Calculated properties

We ran DFT (r2SCAN) on SrGe in Cmcm and found that its ΔE_f is -0.70 eV atom⁻¹. We ran DFT (r2SCAN) on hexagonal RuBiBa2O6 in P63/mmc and found that its ΔE_f is -2.02 eV atom⁻¹. We ran DFT (r2SCAN) on tetragonal InZn2IrBa in P4/mmm and found that its ΔE_f is -0.41 eV atom⁻¹. We ran DFT (r2SCAN) on tetragonal Zn4Cu2Hf in I4/mmm and found that its ΔE_f is -0.12 eV atom⁻¹. We ran r²SCAN+U+rVV10 on hexagonal molybdenum tribromide in P63/mcm and found that its ΔE_f is -0.86 eV atom⁻¹. Experimentally, MoBr3 (phase not stated) has a formation enthalpy of -283.7 kJ/mol (298.15 K, equilibrium measurements). We ran DFT (r2SCAN) on Ba2SrAu in R3m and found that its ΔE_f is -0.40 eV atom⁻¹. We ran DFT (r2SCAN) on Eu2P3N7 in P-421m and found that its ΔE_f is -1.03 eV atom⁻¹. We ran DFT (r2SCAN) on trigonal AlMgAgCl6 in P-31c and found that its ΔE_f is -1.65 eV atom⁻¹. When orthorhombic In3Ni in Pnma is calculated with DFT (r2SCAN), the ΔE_f is -0.10 eV atom⁻¹. We ran DFT (r2SCAN) on monoclinic Cr5BaSe8 in C2/m and found that its ΔE_f is -1.04 eV atom⁻¹. When tetragonal TaTlK2Te4 in I-4 is calculated with r²SCAN+rVV10, the ΔE_f is -0.64 eV atom⁻¹. When monoclinic ULa2Cs2S6 in C2/m is calculated with r²SCAN+rVV10, the ΔE_f is -2.08 eV atom⁻¹. When orthorhombic NbSc3N4 in Cmmm is calculated with DFT (r2SCAN), the ΔE_f is -1.98 eV atom⁻¹. When Ti4AgC3 in P63/mmc is calculated with DFT (r2SCAN), the ΔE_f is -0.78 eV atom⁻¹. When tetragonal MnTi2Ge2 in P4/mbm is calculated with DFT (r2SCAN), the ΔE_f is -0.56 eV atom⁻¹. We ran r²SCAN+rVV10 on C10H10BiN11 in Cmc21 and found that its ΔE_f is 0.16 eV atom⁻¹. We ran DFT (r2SCAN) on monoclinic Al2Au3Mg2 in C2/m and found that its ΔE_f is -0.49 eV atom⁻¹. We ran r²SCAN+rVV10 on rhombohedral BiSnZnSb in R3m and found that its ΔE_f is 0.04 eV atom⁻¹. When La3Ir4Al7 in C2/m is calculated with DFT (r2SCAN), the ΔE_f is -0.82 eV atom⁻¹. When orthorhombic CrIn2Se4 in Imma is calculated with r²SCAN+rVV10, the ΔE_f is -0.69 eV atom⁻¹. When monoclinic In3Ba2Ge2 in C2/m is calculated with DFT (r2SCAN), the ΔE_f is -0.46 eV atom⁻¹. When orthorhombic Au4Pd5Ca2 in Fmmm is calculated with DFT (r2SCAN), the ΔE_f is -0.42 eV atom⁻¹. When orthorhombic RbCsAs in Pmma is calculated with r²SCAN+rVV10, the ΔE_f is -0.47 eV atom⁻¹. When triclinic Pd2Rh2Ni5 in P-1 is calculated with DFT (r2SCAN), the ΔE_f is 0.04 eV atom⁻¹. We ran DFT (r2SCAN) on orthorhombic Ag4Mg4Ba3 in Immm and found that its ΔE_f is -0.20 eV atom⁻¹. When Ag8TiSe6 in Pmn21 is calculated with DFT (r2SCAN), the ΔE_f is -0.35 eV atom⁻¹. We ran DFT (r2SCAN) on hexagonal In3RuY2 in P63/mmc and found that its ΔE_f is -0.49 eV atom⁻¹. We ran DFT (r2SCAN) on monoclinic vanadyl phosphate in C2/c and found that its ΔE_f is -2.36 eV atom⁻¹. When VO(PO4) (phase not stated) is measured, the formation enthalpy is -1658.5 kJ/mol, or -2.4556 eV/atom (298 K). We ran r²SCAN+rVV10 on tetragonal silver tungsten sulfide in I-42m and found that its ΔE_f is -0.34 eV atom⁻¹. When triclinic MnSnO5P in P-1 is calculated with r²SCAN+U, the ΔE_f is -2.19 eV atom⁻¹. We ran DFT (r2SCAN) on triclinic Al2ZnSeS3 in P1 and found that its ΔE_f is -1.14 eV atom⁻¹. We ran DFT (r2SCAN) on cubic AlPdCu2 in F-43m and found that its ΔE_f is -0.39 eV atom⁻¹.